According to DFT-r2SCAN, interstitial H in Cu2O [Pn-3m] (charge 0, D2d symmetry, local vibrational mode: the highest of 2 found about its light atoms) has a fraction of the mode's kinetic energy localized on the defect's H atom of 0.96 and an angle between ⟨100⟩ and the displacement of the defect H atom of 2 °.

At the DFT-r2SCAN level, an Ag_Zn-Li_i pair in wurtzite zinc oxide (charge 0, Cs symmetry, local vibrational mode: the 4th highest of 6, in a phonon gap) shows a fraction of the mode's kinetic energy localized on the defect's Li atom of 0.51, a squared amplitude of the normalized mass-weighted eigenvector on an O atom close to the defect of 0.12, a fraction of the mode's kinetic energy on one O atom 1.83 Å from the defect Li atom of 0.05, a fraction of the mode's kinetic energy on one O atom 1.82 Å from the defect Li atom of 0.04, a fraction of the mode's kinetic energy on a Zn atom 2.49 Å from the defect's Li atom (larger fraction of 2 such atoms) of 0.04 and a lower of the kinetic energy distribution (KED) fractions for the 2 zinc atoms 2.49 Å from the defect's lithium of 0.04.

At the DFT-r2SCAN level, an Al_Si-H_i pair in 3C-silicon carbide (3C polytype, charge 0, Cs symmetry, local vibrational mode: the 2nd highest of 3, a bend or wag of H across its bond to C) shows a fraction of the mode's kinetic energy localized on the defect's H atom of 0.93, a fractional contribution to the mode kinetic energy from a C neighbour 1.10 Å away from the H of the defect of 0.03, a fraction of the mode's kinetic energy localized on the defect's Al atom of 0.03 and an angle between ⟨100⟩ and the displacement of the defect H atom of 0 °.

According to DFT-r2SCAN, a Mg_Ga-N_O pair in monoclinic gallium oxide (charge +3, at a 6-fold site of Ga and a 3-fold site of O, C1 symmetry, local vibrational mode: the highest of 2) has a fraction of the mode's kinetic energy localized on the defect's N atom of 0.58, a fraction of the mode's kinetic energy on one O atom 1.35 Å from the defect N atom of 0.24 and a fraction of the mode's kinetic energy on one O atom 1.36 Å from the defect N atom of 0.18.

At the DFT-r2SCAN level, Si on Ga's site next to interstitial N in wurtzite GaN [P63mc] (charge +1, Cs symmetry, local vibrational mode: the 2nd highest of 11, shared by the defect's N and Si) shows a fraction of the mode's kinetic energy localized on the defect's N atom of 0.62, a fraction of the mode's kinetic energy localized on the defect's Si atom of 0.25, a modal KE fraction (N neighbor, 1.35 Å from defect N) of 0.08 and an angle of the mode eigenvector to the crystallographic c axis at the defect's nitrogen atom of 42 °.

At the DFT-r2SCAN level, B on Al's site next to a vacancy of N in wurtzite AlN [P63mc] (charge +2, Cs symmetry, local vibrational mode: the 2nd highest of 2) shows a fraction of the mode's kinetic energy localized on the defect's B atom of 0.57, a highest single-atom kinetic energy fraction of the mode among 3 N neighbors at 1.53 Å from the defect B atom of 0.12, a KE(N)/KE(mode) for N at 1.53 Å from defect B (2nd highest ratio of 3 such atoms) of 0.08, a proportion of the vibrational mode's kinetic energy carried by an N neighbour 1.53 Å away from the B of the defect (3rd greatest share of 3 such neighbours) of 0.04 and an angle of the mode eigenvector to the crystallographic c axis at the defect's boron atom of 22 °.

At the DFT-r2SCAN level, an Al_Si-Hf_Si pair in alpha-quartz silica [P3221] (charge 0, C1 symmetry, local vibrational mode: the only one, mostly of atoms other than the defect's Al, in a phonon gap) shows a fraction of the mode's kinetic energy on one O atom 1.75 Å from the defect Al atom of 0.63, a squared amplitude of the normalized mass-weighted eigenvector on a Si atom close to the defect of 0.20 and a fraction of the mode's kinetic energy localized on the defect's Al atom of 0.06.

According to DFT-r2SCAN, a C_O-Si_Hf pair in ordered Hf0.5Zr0.5O2 [Pc] (polar orthorhombic phase, Hf and Zr in alternate (001) planes, charge -2, at a 4-fold site of O, C1 symmetry, local vibrational mode: the 3rd highest of 3) (remark: the structure may be metastable in r2SCAN; may lie within the host's longitudinal optical band) has a fraction of the mode's kinetic energy on one O atom 1.68 Å from the defect Si atom of 0.26, a fraction of the mode's kinetic energy on one O atom 1.70 Å from the defect Si atom of 0.20, a fraction of the mode's kinetic energy localized on the defect's Si atom of 0.19 and a fraction of the mode's kinetic energy localized on the defect's C atom of 0.10.